* Cs$_{2}$Cd$_{3}$F$_{8}$ [C2/m]: r²SCAN energy offset between the first and second valence bands 0.17 eV
* Sr$_{14}$Sn$_{3}$As$_{12}$ [R3]: r2SCAN+rVV10 energy offset between the first and second valence bands 0.00 eV
* CsGaH$_{2}$ [Pnma]: r²SCAN energy offset between the first and second valence bands 0.09 eV
* NaMoO$_{3}$F [P2$_{1}$/m]: r²SCAN energy offset between the first and second valence bands 0.00 eV
* Rb$_{2}$KAs$_{2}$Cl$_{9}$ [P321]: r2SCAN+rVV10 energy offset between the first and second valence bands 1.27 eV
* MgCdS$_{2}$ [Cm]: r²SCAN energy offset between the first and second valence bands 0.02 eV
* Ag$_{2}$CuAsO$_{4}$ [P1]: r²SCAN energy offset between the first and second valence bands 0.47 eV
* Ba2Zr3O8 [C2/m]: r²SCAN energy offset between the first and second valence bands 0.00 eV
* potassium aurate [Cmcm]: r²SCAN energy offset between the first and second valence bands 0.01 eV
* NaBa2Cu3S5 [C2/m]: r²SCAN energy offset between the first and second valence bands 0.00 eV
* Na$_{2}$SnIr$_{2}$S$_{6}$ [C2/m]: r²SCAN energy offset between the first and second valence bands 0.15 eV
* HgCdS$_{2}$ [Pmn2$_{1}$]: r2SCAN+rVV10 energy offset between the first and second valence bands 0.00 eV
* promethium(III) fluoride [I4/mmm]: r²SCAN energy offset between the first and second valence bands 0.32 eV
* KBaAu3H6 [R3]: r²SCAN energy offset between the first and second valence bands 0.00 eV
* Li$_{14}$MgSi$_{4}$ [I$\bar{4}$2d]: r²SCAN energy offset between the first and second valence bands 0.00 eV
* double perovskite NaCa$_{2}$IO$_{6}$: r²SCAN energy offset between the first and second valence bands 0.00 eV
* C10H11N3O2 [P-1]: r2SCAN+rVV10 energy offset between the first and second valence bands 0.23 eV
* C$_{10}$H$_{8}$N$_{2}$O$_{4}$S [P$\bar{1}$]: r2SCAN+rVV10 energy offset between the first and second valence bands 0.00 eV
* DyPS4 [I41/acd]: r²SCAN energy offset between the first and second valence bands 0.00 eV
* potassium tetraperoxotantalate [I$\bar{4}$2m]: r²SCAN energy offset between the first and second valence bands 0.10 eV
* FrVTeO$_{6}$ [Imma]: r²SCAN energy offset between the first and second valence bands 0.00 eV
* InPaGe$_{2}$O$_{8}$ [I$\bar{4}$m2]: r²SCAN energy offset between the first and second valence bands 0.02 eV
* Ba$_{3}$Sc$_{2}$F$_{12}$ [P4/mbm]: r²SCAN energy offset between the first and second valence bands 0.00 eV
* Cs$_{2}$LiCuCl$_{4}$ [Fddd]: r2SCAN+rVV10 energy offset between the first and second valence bands 0.00 eV
* Li$_{2}$CaSiSe$_{4}$ [I$\bar{4}$2m]: r²SCAN energy offset between the first and second valence bands 0.37 eV
* TlInF$_{3}$ [I4/mmm]: r²SCAN energy offset between the first and second valence bands 1.68 eV
* K5(PO4)F2 [Amm2]: r²SCAN energy offset between the first and second valence bands 0.00 eV
* C15H12AgN3O3S [#2]: r2SCAN+rVV10 energy offset between the first and second valence bands 0.01 eV
* monoclinic potassium hexachlorotellurate: r2SCAN+rVV10 energy offset between the first and second valence bands 0.00 eV
* Tl$_{3}$Bi(AsO$_{4}$)$_{2}$ [P$\bar{3}$m1]: r²SCAN energy offset between the first and second valence bands 0.04 eV
* Ag3TaF8 [C222]: r2SCAN+rVV10 energy offset between the first and second valence bands 0.19 eV
* Rb2TiCl2F4 [C2/m]: r²SCAN energy offset between the first and second valence bands 0.01 eV